First-principles data

ωB97M-V/SMD//B3LYP-D4 gives the wet-chemical oxidation of silicon by an aqueous HCl/H2O2 mixture as modeled at the Si-Si bond of the Si(OH)3-SiH3 cluster (3 additional explicit water molecules, 1 M preassociated etchant, stepwise oxidation) (remark: this method missed its lab check) a ΔG‡ at 25 °C (maximum rise in G from the reactants or any prior minimum) of 90.4 kJ mol⁻¹ and a per-bond log10 TST rate (rate in s⁻¹) for 1 M preassociated etchant at T = 25 °C of -3.0.

r2SCAN-D4/SMD//B3LYP-D4 gives aq. H2O2 oxidation of Ge(OH)2F-SiH3 (Ge-Si bond, SiGe cluster model) (3 more waters included explicitly, 1 mol dm⁻³ etchant, oxidation proceeds stepwise) (remark: this method missed its lab check; ωB97M-V's barriers for Ge and SiGe are far above those from measured etch rates) a ΔG‡ at 25 °C (maximum rise in G from the reactants or any prior minimum) of 40.7 kJ mol⁻¹ and a log10 of the Eyring rate constant per bond (s⁻¹) at 25 °C and 1 M etchant of 5.7.

r2SCAN-D4/SMD//B3LYP-D4 gives HF2⁻ attack on a SiH2(GeH3)-GeH3 cluster representing SiGe with Si–Ge bond rupture in aqueous medium (3 additional explicit water molecules, 1 M etchant, associative mechanism) (remark: this method missed its lab check; rough, as its top isn't a saddle; ωB97M-V's barriers for Ge and SiGe are far above those from measured etch rates) a ΔG‡ at 25 °C (maximum rise in G from the reactants or any prior minimum) of 78.6 kJ mol⁻¹ and a log10 of the Eyring rate constant per bond (s⁻¹) at 25 °C and 1 M etchant of -1.0.

PBE0-D3(BJ)/SMD//B3LYP-D4 gives Si–H bond cleavage in Si(OH)3-H by HF2⁻ in aqueous solution (3 additional explicit water molecules, 1 M etchant, associative mechanism) (remark: this method missed its lab check) a ΔG‡ at 25 °C (maximum rise in G from the reactants or any prior minimum) of 54.3 kJ mol⁻¹ and a log10 of the Eyring rate constant per bond (s⁻¹) at 25 °C and 1 M etchant of 3.3.

ωB97M-V/C-PCM//B3LYP-D4 predicts that Si–N bond cleavage by F⁻ in the silicon nitride cluster model Si(NH2)2F-NHSiH3 in aqueous solution (1 further explicit water, etchant at 1 mol/L, associative path) (remark: this method missed its lab check; with so few waters the separated reactants lie too high, so the etchant seems too reactive; ωB97M-V's Si-N barriers are far below those from measured etch rates) has a ΔG‡ at 25 °C (maximum rise in G from the reactants or any prior minimum) of 98.8 kJ mol⁻¹ and a log10 of the Eyring rate constant per bond (s⁻¹) at 25 °C and 1 M etchant of -4.5.

ωB97M-V/SMD//B3LYP-D4 predicts that OH⁻ attack on a GeH3-SnH3 cluster representing GeSn with Ge–Sn bond rupture in aqueous medium (reactants plus 3 explicit H2O, etchant conc. 1 M, direct non-adduct route) (remark: this method missed its lab check) has a ΔG‡ at 25 °C (maximum rise in G from the reactants or any prior minimum) of 106.2 kJ mol⁻¹, a log10 of the Eyring rate constant per bond (s⁻¹) at 25 °C and 1 M etchant of -5.8 and a log10 of the bimolecular Eyring rate constant per bond (L mol⁻¹ s⁻¹, 25 °C, dilute limit) of -5.8.

ωB97M-V/SMD//B3LYP-D4 gives the aqueous cleavage of the Ga-O bond of Ga(OH)2(H2O)-OSi(OH)3 (a cluster model of a silicate of Ga) by water (neat H₂O, hydrolytic route, 3 added explicit H₂O) (remark: this method missed its lab check; rough, as its top isn't a saddle; the metal has fewer neighbors than in many solids, so may react far more easily than its film; the metal may hold too few waters; ωB97M-V's barriers on metals are below measured ones; forms with a further bridge, which can be much lower, were left out) a ΔG‡ at 25 °C (maximum rise in G from the reactants or any prior minimum) of 32.8 kJ mol⁻¹ and a log10 of the Eyring rate constant per bond (s⁻¹) in pure water at 25 °C of 7.0.

LC-ωPBE-D3(BJ)/SMD//B3LYP-D4 gives OH⁻ attack on a Ga(OH)2(H2O)-AsH2 cluster representing GaAs with Ga–As bond rupture in aqueous medium (2 additional explicit water molecules, 1 M etchant, hydrolysis) (remark: this method missed its lab check; the metal has fewer neighbors than in many solids, so may react far more easily than its film; the metal may hold too few waters; ωB97M-V's barriers on metals are below measured ones) a ΔG‡ at 25 °C (maximum rise in G from the reactants or any prior minimum) of 92.2 kJ mol⁻¹ and a log10 of the Eyring rate constant per bond (s⁻¹) at 25 °C and 1 M etchant of -3.4.

ωB97M-V/SMD//B3LYP-D4 gives Si–O bond cleavage in Si(OH)3-OSiH3 (a cluster model of SiO2) by F⁻ in aqueous solution (4 additional explicit water molecules, 1 M etchant, associative mechanism) (remark: this method missed its lab check) a ΔG‡ at 25 °C (maximum rise in G from the reactants or any prior minimum) of 55.7 kJ mol⁻¹, a log10 of the Eyring rate constant per bond (s⁻¹) at 25 °C and 1 M etchant of 3.0 and a log10 of the bimolecular Eyring rate constant per bond (L mol⁻¹ s⁻¹, 25 °C, dilute limit) of 3.0.

PBE0-D3(BJ)/SMD//B3LYP-D4 gives the aqueous reaction of HF with Si(NH2)2F–NHSiH3 (a molecular model of silicon nitride) to cleave the Si–N linkage (4 extra explicit H2O, [etchant] = 1 M, associative alternative to the lowest pathway found) (remark: this method missed its lab check; ωB97M-V's Si-N barriers are far below those from measured etch rates) a ΔG‡ at 25 °C (maximum rise in G from the reactants or any prior minimum) of 63.4 kJ mol⁻¹.

PBE0-D3(BJ)/SMD//B3LYP-D4 predicts that Si-Si bond oxidation in an aqueous medium with HO2⁻ as the oxidant (silicon represented by a SiF3-SiH3 cluster) (3 more waters included explicitly, 1 mol dm⁻³ etchant, oxidation proceeds stepwise) (remark: this method missed its lab check) has a ΔG‡ at 25 °C (maximum rise in G from the reactants or any prior minimum) of 62.5 kJ mol⁻¹ and a log10 of the Eyring rate constant per bond (s⁻¹) at 25 °C and 1 M etchant of 1.8.

LC-ωPBE-D3(BJ)/SMD//B3LYP-D4 gives the aqueous-phase oxidation of Ge(SiH3)F2-SiH3 (a cluster representing SiGe) at the Ge-Si bond by the HO2⁻ ion (3 more waters included explicitly, 1 mol dm⁻³ etchant, oxidation proceeds stepwise) (remark: this method missed its lab check; ωB97M-V's barriers for Ge and SiGe are far above those from measured etch rates) a Gibbs free energy barrier at 25 °C (largest rise from the reactants or any preceding minimum, including off-path minima) of 78.9 kJ mol⁻¹ and a log10 of the Eyring rate constant per bond (s⁻¹) at 25 °C and 1 M etchant of -1.0.

PBE0-D3(BJ)/SMD//B3LYP-D4 gives OH⁻ attack in aqueous solution that breaks the Si–Si bond of Si(OH)2-Si on a (100)-type edge of a ten-atom silicon cage passivated with hydrogen (3 additional explicit water molecules, 1 M etchant, associative mechanism) (remark: this method missed its lab check) a ΔG‡ at 25 °C (maximum rise in G from the reactants or any prior minimum) of 67.0 kJ mol⁻¹ and a log10 of the Eyring rate constant per bond (s⁻¹) at 25 °C and 1 M etchant of 1.1.

ωB97M-V/C-PCM//B3LYP-D4 gives the aqueous cleavage of the Si-Si bond of Si(AsH2)(SiH3)(OH)-SiH3 (a cluster model of silicon with arsenic) by F⁻ (3 additional explicit water molecules, 1 M etchant, associative mechanism) (remark: this method missed its lab check) a ΔG‡ at 25 °C (maximum rise in G from the reactants or any prior minimum) of 57.8 kJ mol⁻¹ and a log10 of the Eyring rate constant per bond (s⁻¹) at 25 °C and 1 M etchant of 2.7.

ωB97M-V/SMD//B3LYP-D4 gives Si-Si bond cleavage by aqueous OH⁻ at SiH2-SiH2 in the SiH2(SiH2)5 ring cluster model of amorphous silicon (3 additional explicit water molecules, 1 M etchant, associative mechanism) (remark: this method missed its lab check) a ΔG‡ at 25 °C (maximum rise in G from the reactants or any prior minimum) of 52.5 kJ mol⁻¹, a log10 of the Eyring rate constant per bond (s⁻¹) at 25 °C and 1 M etchant of 3.6 and a log10 of the bimolecular Eyring rate constant per bond (L mol⁻¹ s⁻¹, 25 °C, dilute limit) of 3.6.

LC-ωPBE-D3(BJ)/SMD//B3LYP-D4 gives Si-O bond breaking by F⁻(aq) in a cluster model of hydrogen silsesquioxane (SiH3-OSiH3) (3 additional explicit water molecules, 1 M etchant, associative mechanism) (remark: this method missed its lab check; rough, as its top isn't a saddle) a ΔG‡ at 25 °C (maximum rise in G from the reactants or any prior minimum) of 75.0 kJ mol⁻¹ and a log10 of the Eyring rate constant per bond (s⁻¹) at 25 °C and 1 M etchant of -0.3.

r2SCAN-D4/SMD//B3LYP-D4 predicts that the cleavage of the Si–F bond by water, assisted by H3PO4, in the Si(SiH3)3–F cluster model of halogen-etched silicon in aqueous solution (reactants plus 3 explicit H2O, etchant conc. 1 M, direct non-adduct route) (remark: this method missed its lab check) has a ΔG‡ at 25 °C (maximum rise in G from the reactants or any prior minimum) of 68.8 kJ mol⁻¹ and a log10 of the Eyring rate constant per bond (s⁻¹) at 25 °C and 1 M etchant of 0.7.

PBE0-D3(BJ)/SMD//B3LYP-D4 gives Si-C cleavage by OH⁻(aq) in Si(CH2SiH3)F2-CH2SiH3 (cluster model for SiC or SiCO) (3 additional explicit water molecules, 1 M etchant, associative mechanism) (remark: this method missed its lab check) a ΔG‡ at 25 °C (maximum rise in G from the reactants or any prior minimum) of 114.4 kJ mol⁻¹ and a log10 of the Eyring rate constant per bond (s⁻¹) at 25 °C and 1 M etchant of -7.3.

ωB97M-V/C-PCM//B3LYP-D4 gives Sn–O bond cleavage in Sn(OH)3-OSn(OH)3 (SnO2 cluster model) by acetic acid in aqueous solution (3 additional explicit water molecules, 1 M etchant, alternative to the lowest pathway found, incoming group binds to the metal first) (remark: this method missed its lab check; the metal has fewer neighbors than in many solids, so may react far more easily than its film; the metal may hold too few waters; ωB97M-V's barriers on metals are below measured ones; forms with a further bridge, which can be much lower, were left out) a ΔG‡ at 25 °C (maximum rise in G from the reactants or any prior minimum) of 55.2 kJ mol⁻¹.

PBE0-D3(BJ)/SMD//B3LYP-D4 predicts that the Si wet-etch reaction in which two HF molecules cleave the Si-Si bond of the model cluster SiH(SiH3)2-SiH3 in water (3 additional explicit water molecules, 1 M preassociated etchant, associative pathway) (remark: this method missed its lab check) has a ΔG‡ at 25 °C (maximum rise in G from the reactants or any prior minimum) of 139.8 kJ mol⁻¹ and a per-bond log10 TST rate (rate in s⁻¹) for 1 M preassociated etchant at T = 25 °C of -11.7.

r2SCAN-D4/SMD//B3LYP-D4 predicts that the aqueous cleavage of the Si-O bond of Si(CH3)2(OH)-OSi(OH)3 (a cluster model of a low-k organosilicate) by water (helped by H3PO4) (3 further explicit waters, etchant at 1 mol/L, associative path) (remark: this method missed its lab check) has a ΔG‡ at 25 °C (maximum rise in G from the reactants or any prior minimum) of 98.9 kJ mol⁻¹ and a log10 of the Eyring rate constant per bond (s⁻¹) at 25 °C and 1 M etchant of -4.5.

ωB97M-V/C-PCM//B3LYP-D4 gives Si–Ge bond cleavage in SiH2F-GeH3 (a cluster model of SiGe) by F⁻ in aqueous solution (3 additional explicit water molecules, 1 M etchant, associative mechanism) (remark: this method missed its lab check; ωB97M-V's barriers for Ge and SiGe are far above those from measured etch rates) a ΔG‡ at 25 °C (maximum rise in G from the reactants or any prior minimum) of 49.3 kJ mol⁻¹ and a log10 of the Eyring rate constant per bond (s⁻¹) at 25 °C and 1 M etchant of 4.2.

ωB97M-V/C-PCM//B3LYP-D4 gives Sc–O bond cleavage in Sc(OH)2(H2O)-OSc(OH)2(H2O) (a cluster model of Sc2O3) by F⁻ in aqueous solution (3 additional explicit water molecules, 1 M etchant, alternative to the lowest pathway found, incoming group binds to the metal first) (remark: this method missed its lab check; the metal has fewer neighbors than in many solids, so may react far more easily than its film; the metal may hold too few waters; ωB97M-V's barriers on metals are below measured ones; forms with a further bridge, which can be much lower, were left out) a ΔG‡ at 25 °C (maximum rise in G from the reactants or any prior minimum) of 55.7 kJ mol⁻¹.

ωB97M-V/C-PCM//B3LYP-D4 gives the aqueous cleavage of the Si-Si bond of SiH2(OH)-SiH2OH (a cluster model of silicon) by F⁻ (3 further explicit waters, etchant at 1 mol/L, an alternative to the lowest path found, associative path) (remark: this method missed its lab check) a ΔG‡ at 25 °C (maximum rise in G from the reactants or any prior minimum) of 56.9 kJ mol⁻¹.